Simulation summary

| Compound | System | Method | Remark | ⁹¹Zr dipolar hyperfine term T (A∥ = a$_{iso}$ + 2T) [MHz] |
|---|---|---|---|---|
| m-ZrO$_{2}$ | $\mathrm{Hf_{Zr}}$–$\mathrm{F_{O}}$, charge 0, spin 1/2, on the O site with 3 Zr at a mean 2.09 Å, about C1 symmetry, nucleus: Zr with 7 O at 2.04 to 2.28 Å, 3.37 Å from the atom with the most spin | DD-PBE0 on HSE06 geometries | hardly checked against measurements for such a metal; the orbital term is left out, and may be large; the isotropic part lacks core polarization | -1.39 |